Simulation summary

We ran r2SCAN+U on manganese(II) arsenate (P2<sub>1</sub>/c) and found that its formation energy per atom is -1.8 eV/atom. In experiments on Mn3(AsO4)2 (phase not stated), the formation enthalpy is -2366.3 kJ/mol (single crystal, 298.15 K).
When HfVF<sub>6</sub> (Fm-3m) is calculated with DFT-r2SCAN, the formation energy per atom is -3.7 eV/atom.
We ran DFT-r2SCAN on Ti<sub>2</sub>PdC (P6<sub>3</sub>/mmc) and found that its formation energy per atom is -0.8 eV/atom.
When La<sub>6</sub>TcO<sub>12</sub> (R-3) is calculated with DFT-r2SCAN, the formation energy per atom is -3.3 eV/atom.
We ran r2SCAN+U+rVV10 on AgCoPO<sub>4</sub> (Pnma) and found that its formation energy per atom is -1.7 eV/atom.
When Ti<sub>4</sub>BeN<sub>2</sub> (Cmcm) is calculated with DFT-r2SCAN, the formation energy per atom is -1.3 eV/atom.
When ScZr3N4 (C2/m) is calculated with DFT-r2SCAN, the formation energy per atom is -2.0 eV/atom.
We ran DFT-r2SCAN on Fe6Al5Ge (P2/m) and found that its formation energy per atom is -0.2 eV/atom.